* a-In–Ga–Zn–O with cation ratio In:Ga:Zn = 2:3:1, Ga atom (bonded to 4 O at 1.83 to 1.91 Å) (the lower in coupling of 2 such), defect-free, quenched sample 5: HSE06 on r2SCAN geometries (remark: such values missed their lab check; a learned potential made the glass) NQCC C_Q for Ga-71 -17.6 MHz
* amorphous oxide of Ga and Zn in the atomic ratio 2:1, Ga atom (bonded to 4 O; 3.70 Å from the defect) at an O vacancy (charge 0; the missing O was bonded to 2 Ga and 1 Zn; nearest metals Ga at 1.4 Å, Zn at 1.7 Å, Ga at 1.8 Å, Zn at 3.3 Å and Ga at 3.5 Å): r²SCAN (remark: such values missed their lab check; a learned potential made the glass) NQCC C_Q for Ga-71 7.8 MHz, quadrupole asymmetry parameter η 0.80
* a-In–Ga–Zn–O with cation ratio In:Ga:Zn = 1:4:1, Ga atom (neighbours O at 1.84, 1.90, 1.96 and 1.96 Å; H at 1.70 Å; nearest metal Ga at 3.20 Å; 1.7 Å from the defect) at interstitial H (charge -1; as H on metal; nearest metals Ga at 1.7 Å, Ga at 1.8 Å, Ga at 2.7 Å, Ga at 2.9 Å and Zn at 3.2 Å): HSE06 on r2SCAN geometries (remark: such values missed their lab check; a learned potential made the glass; usually not the lowest form at this charge) NQCC C_Q for Ga-71 15.6 MHz, quadrupole asymmetry parameter η 0.48
* a-In–Ga–Zn–O with cation ratio In:Ga:Zn = 3:1:1, Ga atom (bonded to 4 O at 1.81 to 1.88 Å), defect-free, quenched sample 8: HSE06 on r2SCAN geometries (remark: such values missed their lab check; a learned potential made the glass) NQCC C_Q for Ga-71 -15.1 MHz
* amorphous In-Ga oxide (In:Ga = 1:5), Ga atom (bonded to 5 O; 3.87 Å from the defect) at interstitial H (charge -1; as H on metal; nearest metals Ga at 1.6 Å, In at 2.1 Å, Ga at 3.0 Å, Ga at 3.0 Å and Ga at 3.3 Å): HSE06 on r2SCAN geometries (remark: such values missed their lab check; a learned potential made the glass; usually not the lowest form at this charge) NQCC C_Q for Ga-71 13.9 MHz
* amorphous Ga-Zn oxide (Ga:Zn = 5:1), Ga atom (bonded to 5 O; 3.43 Å from the defect) at interstitial H (charge +1; as a hydroxyl; nearest metals Ga at 2.3 Å, Ga at 2.8 Å, Ga at 2.9 Å, Zn at 2.9 Å and Ga at 3.1 Å): HSE06 on r2SCAN geometries (remark: such values missed their lab check; a learned potential made the glass) NQCC C_Q for Ga-71 24.6 MHz
* amorphous oxide of Ga and Zn in the atomic ratio 1:2, Ga atom (bonded to 5 O at 1.85 to 2.06 Å), defect-free, quenched sample 5: r²SCAN (remark: such values missed their lab check; a learned potential made the glass) NQCC C_Q for Ga-71 12.5 MHz, quadrupole asymmetry parameter η 0.60
* amorphous oxide of In and Ga in the atomic ratio 2:1, Ga atom (bonded to 4 O at 1.81 to 1.85 Å), defect-free, quenched sample 6: HSE06 on r2SCAN geometries (remark: such values missed their lab check; a learned potential made the glass; the sign means little, as η is near 1) NQCC C_Q for Ga-71 12.6 MHz